Simulation summary

Within r²SCAN+rVV10 and r²SCAN, BaTeS3 (Pna21) is found to have a maximum e$_{33}$ over all directions of 0.29 C/m2, a max. longitudinal piezo coefficient d of 6.7 pC/N, a max. shear d coefficient of 15.2 pC/N, a magnitude of the hydrostatic piezoelectric coefficient d$_{h}$ of 3.9 pC/N, a maximum longitudinal g coefficient of 59.0 mV m/N and a (k_t²)_max of 1.5 %.
Within r²SCAN, PtGeTe (P2$_{1}$3, no. 198) is found to have a maximum e$_{33}$ over all directions of 0.13 C/m2, a max. longitudinal piezo coefficient d of 1.1 pC/N, a max. shear d coefficient of 1.8 pC/N, a magnitude of the hydrostatic piezoelectric coefficient d$_{h}$ of 0.0 pC/N, a maximum longitudinal g coefficient of 3.7 mV m/N and a (k_t²)_max of 0.0 %.
Within r²SCAN+rVV10 and r²SCAN, CaSr$_{2}$P$_{4}$ (Fdd2, no. 43) is found to have a maximum e$_{33}$ over all directions of 0.11 C/m2, a max. longitudinal piezo coefficient d of 1.7 pC/N, a max. shear d coefficient of 4.1 pC/N, a magnitude of the hydrostatic piezoelectric coefficient d$_{h}$ of 1.1 pC/N, a maximum longitudinal g coefficient of 12.1 mV m/N and a (k_t²)_max of 0.1 %.
C₃H₄AgN₃ (Pna2₁) was studied in r²SCAN+rVV10 and r²SCAN, where its maximum e$_{33}$ over all directions equals 0.16 C/m2, its magnitude of the hydrostatic piezoelectric coefficient d$_{h}$ equals 2.2 pC/N, its (k_t²)_max equals 1.6 %, its maximum e$_{31}$,f of a clamped film equals 0.21 C/m2 and its energy-harvesting figure of merit FOM_max equals 1.3 GPa.
Within r²SCAN+rVV10 and r²SCAN, In$_{2}$ZnTe$_{2}$S$_{2}$ (P1, no. 1) is found to have a maximum e$_{33}$ over all directions of 0.30 C/m2, a max. longitudinal piezo coefficient d of 5.8 pC/N, a max. shear d coefficient of 9.7 pC/N, a magnitude of the hydrostatic piezoelectric coefficient d$_{h}$ of 1.0 pC/N, a maximum longitudinal g coefficient of 60.2 mV m/N and a (k_t²)_max of 1.3 %.
Within r²SCAN, yttrium carbonate (I2$_{1}$3, no. 199) is found to have a maximum e$_{33}$ over all directions of 0.12 C/m2, a max. longitudinal piezo coefficient d of 3.1 pC/N, a max. shear d coefficient of 5.4 pC/N, a magnitude of the hydrostatic piezoelectric coefficient d$_{h}$ of 0.0 pC/N, a maximum longitudinal g coefficient of 47.7 mV m/N and a (k_t²)_max of 0.2 %.
HgAg$_{2}$SiS$_{4}$ (Pmn2$_{1}$, no. 31) was studied in r²SCAN, where its maximum e$_{33}$ over all directions equals 0.61 C/m2, its max. longitudinal piezo coefficient d equals 12.3 pC/N, its max. shear d coefficient equals 23.4 pC/N, its magnitude of the hydrostatic piezoelectric coefficient d$_{h}$ equals 0.5 pC/N, its maximum longitudinal g coefficient equals 103 mV m/N and its (k_t²)_max equals 3.0 %.
YBiP$_{2}$O$_{8}$ (I$\bar{4}$m2, no. 119) was studied in r²SCAN, where its maximum e$_{33}$ over all directions equals 0.60 C/m2, its max. longitudinal piezo coefficient d equals 4.5 pC/N, its max. shear d coefficient equals 8.9 pC/N, its magnitude of the hydrostatic piezoelectric coefficient d$_{h}$ equals 0.0 pC/N, its maximum longitudinal g coefficient equals 34.6 mV m/N and its (k_t²)_max equals 1.2 %.
Within r²SCAN, ZnCuLaP$_{2}$ (P3m1, no. 156) is found to have a maximum e$_{33}$ over all directions of 0.39 C/m2, a max. longitudinal piezo coefficient d of 9.9 pC/N, a max. shear d coefficient of 24.1 pC/N, a magnitude of the hydrostatic piezoelectric coefficient d$_{h}$ of 0.3 pC/N, a maximum longitudinal g coefficient of 41.8 mV m/N and a (k_t²)_max of 0.4 %.
Within r²SCAN, BeHgSe$_{2}$ (I$\bar{4}$2d, no. 122) is found to have a maximum e$_{33}$ over all directions of 0.15 C/m2, a max. longitudinal piezo coefficient d of 2.0 pC/N, a max. shear d coefficient of 6.2 pC/N, a magnitude of the hydrostatic piezoelectric coefficient d$_{h}$ of 0.0 pC/N, a maximum longitudinal g coefficient of 14.8 mV m/N and a (k_t²)_max of 0.1 %.
ordered Mg$_{0.5}$Cd$_{0.5}$Te$_{0.5}$Se$_{0.5}$ (R3m, no. 160) was studied in r²SCAN+rVV10 and r²SCAN, where its maximum e$_{33}$ over all directions equals 0.25 C/m2, its max. longitudinal piezo coefficient d equals 5.5 pC/N, its max. shear d coefficient equals 8.4 pC/N, its magnitude of the hydrostatic piezoelectric coefficient d$_{h}$ equals 0.7 pC/N, its maximum longitudinal g coefficient equals 71.5 mV m/N and its (k_t²)_max equals 1.2 %.
Within r²SCAN+rVV10 and r²SCAN, ordered CdTe$_{0.5}$S$_{0.5}$ (I$\bar{4}$2d, no. 122) is found to have a maximum e$_{33}$ over all directions of 0.22 C/m2, a max. longitudinal piezo coefficient d of 5.0 pC/N, a max. shear d coefficient of 9.2 pC/N, a magnitude of the hydrostatic piezoelectric coefficient d$_{h}$ of 0.0 pC/N, a maximum longitudinal g coefficient of 55.1 mV m/N and a (k_t²)_max of 0.7 %.
CoCaTeO$_{6}$ (C2, no. 5) was studied in r²SCAN+U and HSE06, where its maximum e$_{33}$ over all directions equals 0.37 C/m2, its max. longitudinal piezo coefficient d equals 2.3 pC/N, its max. shear d coefficient equals 5.1 pC/N, its magnitude of the hydrostatic piezoelectric coefficient d$_{h}$ equals 0.4 pC/N, its maximum longitudinal g coefficient equals 20.8 mV m/N and its (k_t²)_max equals 0.5 %.
Within r²SCAN+U and HSE06, MoTaMnO$_{6}$ (P4$_{2}$nm, no. 102) is found to have a maximum e$_{33}$ over all directions of 0.59 C/m2, a max. longitudinal piezo coefficient d of 4.2 pC/N, a max. shear d coefficient of 11.0 pC/N, a magnitude of the hydrostatic piezoelectric coefficient d$_{h}$ of 1.5 pC/N, a maximum longitudinal g coefficient of 12.6 mV m/N and a (k_t²)_max of 0.3 %.
TiNb(PO4)3 (R3c) was studied in r²SCAN, where its maximum e$_{33}$ over all directions equals 0.11 C/m2, its max. longitudinal piezo coefficient d equals 2.3 pC/N, its max. shear d coefficient equals 2.2 pC/N, its magnitude of the hydrostatic piezoelectric coefficient d$_{h}$ equals 1.6 pC/N, its maximum longitudinal g coefficient equals 21.0 mV m/N and its (k_t²)_max equals 0.2 %.
Within r²SCAN, ε-zinc hydroxide is found to have a maximum e$_{33}$ over all directions of 0.05 C/m2, a max. longitudinal piezo coefficient d of 1.4 pC/N, a max. shear d coefficient of 6.5 pC/N, a magnitude of the hydrostatic piezoelectric coefficient d$_{h}$ of 0.0 pC/N, a maximum longitudinal g coefficient of 29.6 mV m/N and a (k_t²)_max of 0.1 %.
Within r²SCAN+rVV10 and r²SCAN, ordered CuIn$_{0.5}$Ga$_{0.5}$Te$_{2}$ (I$\bar{4}$, no. 82) is found to have a maximum e$_{33}$ over all directions of 0.03 C/m2, a max. longitudinal piezo coefficient d of 0.4 pC/N, a max. shear d coefficient of 1.0 pC/N, a magnitude of the hydrostatic piezoelectric coefficient d$_{h}$ of 0.0 pC/N, a maximum longitudinal g coefficient of 3.7 mV m/N and a (k_t²)_max of 0.0 %.
chalcopyrite CdSiSb$_{2}$ was studied in r²SCAN+rVV10 and r²SCAN, where its maximum e$_{33}$ over all directions equals 0.03 C/m2, its max. longitudinal piezo coefficient d equals 0.4 pC/N, its max. shear d coefficient equals 3.9 pC/N, its magnitude of the hydrostatic piezoelectric coefficient d$_{h}$ equals 0.0 pC/N, its maximum longitudinal g coefficient equals 2.7 mV m/N and its (k_t²)_max equals 0.0 %.
Within r²SCAN, Ba3Sr9Al4O16F4 (P422) is found to have a maximum e$_{33}$ over all directions of 0.00 C/m2, a max. longitudinal piezo coefficient d of 0.0 pC/N, a max. shear d coefficient of 0.9 pC/N, a magnitude of the hydrostatic piezoelectric coefficient d$_{h}$ of 0.0 pC/N, a maximum longitudinal g coefficient of 0.0 mV m/N and a (k_t²)_max of 0.0 %.
Within r²SCAN+rVV10 and r²SCAN, aluminum bismuth phosphide (Al₂BiP) (I-42d) is found to have a maximum e$_{33}$ over all directions of 0.13 C/m2, a max. longitudinal piezo coefficient d of 1.4 pC/N, a max. shear d coefficient of 2.7 pC/N, a magnitude of the hydrostatic piezoelectric coefficient d$_{h}$ of 0.0 pC/N, a maximum longitudinal g coefficient of 12.0 mV m/N and a (k_t²)_max of 0.1 %.
Ag$_{2}$Sr$_{2}$TeSeF$_{2}$ (P4mm, no. 99) was studied in r²SCAN, where its maximum e$_{33}$ over all directions equals 0.03 C/m2, its max. longitudinal piezo coefficient d equals 1.3 pC/N, its max. shear d coefficient equals 1.6 pC/N, its magnitude of the hydrostatic piezoelectric coefficient d$_{h}$ equals 0.0 pC/N, its maximum longitudinal g coefficient equals 11.1 mV m/N and its (k_t²)_max equals 0.0 %.
Within r²SCAN, WYN$_{3}$ (Ama2, no. 40) is found to have a maximum e$_{33}$ over all directions of 0.95 C/m2, a max. longitudinal piezo coefficient d of 4.5 pC/N, a max. shear d coefficient of 9.1 pC/N, a magnitude of the hydrostatic piezoelectric coefficient d$_{h}$ of 1.7 pC/N, a maximum longitudinal g coefficient of 24.1 mV m/N and a (k_t²)_max of 1.8 %.
iodosyl trifluoride (P2$_{1}$2$_{1}$2$_{1}$, no. 19) was studied in r²SCAN+rVV10 and r²SCAN, where its maximum e$_{33}$ over all directions equals 0.23 C/m2, its max. longitudinal piezo coefficient d equals 6.0 pC/N, its max. shear d coefficient equals 12.8 pC/N, its magnitude of the hydrostatic piezoelectric coefficient d$_{h}$ equals 0.0 pC/N, its maximum longitudinal g coefficient equals 85.7 mV m/N and its (k_t²)_max equals 1.7 %.
Within r²SCAN and HSE06, SCBO (I$\bar{4}$2m, no. 121) is found to have a maximum e$_{33}$ over all directions of 0.03 C/m2, a max. longitudinal piezo coefficient d of 1.1 pC/N, a max. shear d coefficient of 2.7 pC/N, a magnitude of the hydrostatic piezoelectric coefficient d$_{h}$ of 0.0 pC/N, a maximum longitudinal g coefficient of 18.5 mV m/N and a (k_t²)_max of 0.0 %.
CuAuIn2S4 (Fmm2) was studied in r²SCAN, where its maximum e$_{33}$ over all directions equals 0.58 C/m2, its max. longitudinal piezo coefficient d equals 8.4 pC/N, its max. shear d coefficient equals 14.6 pC/N, its magnitude of the hydrostatic piezoelectric coefficient d$_{h}$ equals 8.1 pC/N, its maximum longitudinal g coefficient equals 83.4 mV m/N and its (k_t²)_max equals 4.6 %.
AuBa$_{2}$P (R3m, no. 160) was studied in r²SCAN+rVV10 and r²SCAN, where its maximum e$_{33}$ over all directions equals 0.18 C/m2, its max. longitudinal piezo coefficient d equals 5.9 pC/N, its max. shear d coefficient equals 7.0 pC/N, its magnitude of the hydrostatic piezoelectric coefficient d$_{h}$ equals 0.7 pC/N, its maximum longitudinal g coefficient equals 44.3 mV m/N and its (k_t²)_max equals 0.5 %.
Be$_{2}$La$_{2}$GeO$_{7}$ (P$\bar{4}$2$_{1}$m, no. 113) was studied in r²SCAN, where its maximum e$_{33}$ over all directions equals 0.20 C/m2, its max. longitudinal piezo coefficient d equals 1.3 pC/N, its max. shear d coefficient equals 2.5 pC/N, its magnitude of the hydrostatic piezoelectric coefficient d$_{h}$ equals 0.0 pC/N, its maximum longitudinal g coefficient equals 11.9 mV m/N and its (k_t²)_max equals 0.1 %.
Within r²SCAN, ZnSrOSe (P6$_{3}$mc, no. 186) is found to have a maximum e$_{33}$ over all directions of 0.42 C/m2, a max. longitudinal piezo coefficient d of 5.7 pC/N, a max. shear d coefficient of 13.0 pC/N, a magnitude of the hydrostatic piezoelectric coefficient d$_{h}$ of 1.6 pC/N, a maximum longitudinal g coefficient of 65.2 mV m/N and a (k_t²)_max of 1.8 %.
cubic Na3PSe4 (I-43m) was studied in r²SCAN, where its maximum e$_{33}$ over all directions equals 0.98 C/m2, its magnitude of the hydrostatic piezoelectric coefficient d$_{h}$ equals 0.0 pC/N, its maximum longitudinal g coefficient equals 447 mV m/N, its (k_t²)_max equals 25.5 %, its highest thickness-shear piezoelectric coupling K² equals 66.1 % and its maximum e$_{31}$,f of a clamped film equals 1.53 C/m2.
GaNi$_{2}$SbO$_{6}$ (R3, no. 146) was studied in r²SCAN+U and HSE06, where its maximum e$_{33}$ over all directions equals 0.73 C/m2, its max. longitudinal piezo coefficient d equals 3.7 pC/N, its max. shear d coefficient equals 7.1 pC/N, its magnitude of the hydrostatic piezoelectric coefficient d$_{h}$ equals 1.4 pC/N, its maximum longitudinal g coefficient equals 37.9 mV m/N and its (k_t²)_max equals 1.7 %.
AlSiP (P3m1, no. 156) was studied in r²SCAN, where its maximum e$_{33}$ over all directions equals 0.04 C/m2, its max. longitudinal piezo coefficient d equals 0.3 pC/N, its max. shear d coefficient equals 0.4 pC/N, its magnitude of the hydrostatic piezoelectric coefficient d$_{h}$ equals 0.0 pC/N, its maximum longitudinal g coefficient equals 2.9 mV m/N and its (k_t²)_max equals 0.0 %.
Within r²SCAN+rVV10 and r²SCAN, ZnInGaSe3S (P1) is found to have a maximum e$_{33}$ over all directions of 0.26 C/m2, a max. longitudinal piezo coefficient d of 4.2 pC/N, a max. shear d coefficient of 8.3 pC/N, a magnitude of the hydrostatic piezoelectric coefficient d$_{h}$ of 0.3 pC/N, a maximum longitudinal g coefficient of 48.7 mV m/N and a (k_t²)_max of 0.9 %.